cleavage of the Si–Sn bond by aqueous OH⁻ in the Si(OH)<sub>3</sub>-SnH<sub>3</sub> cluster model of SiGeSn, with 3 extra explicit water molecules and 1 M etchant, via an associative route | ωB97M-V/SMD//B3LYP-D4 (remark: this method missed its lab check; the change with temperature is unreliable) | ΔG‡(80 °C, largest rise from reactants or any earlier minimum) 50.7 kJ/mol | decadic logarithm of the Eyring–Polanyi rate per bond in s⁻¹ at 80 °C with etchant at 1 mol dm⁻³ 5.4